SevenNet-l3i5+D3(BJ) (machine-learned potential) run on Zr2TiPtS8 (space group P2/m), +3.6% uniaxial strain along [010], other dimensions held finished: energy relative to the unstrained cell = 10.52 meV/atom, uniaxial stress, positive in tension = 4.649 GPa
hybrid DFT (HSE06) run on Cd2AsN3 (space group Cmc2_1, no. 36), in the unit cell of Mg2AsN3 finished: calculated smallest direct gap = 2.872 eV
DFT (r2SCAN) run on InGa2BSb4 (space group R3m), at 2 GPa finished: lattice constant a = 4.206 Å, lattice constant c = 41.90 Å, density = 5.838 g/cm³, mean distance to the nearest neighbour = 2.519 Å, shortest distance from In to its first shell of neighbours = 2.711 Å, longest distance from In to its first shell of neighbours = 2.775 Å
PBEsol+DMFT run on V2WS4Te2 (space group P3m1, no. 156), in the unit cell of Ta2WS4Te2 finished: largest lasting moment of a d shell in the paramagnet = 0.640 μB, largest instantaneous moment of a d shell = 1.864 μB, mass enhancement of the quasiparticles = 1.561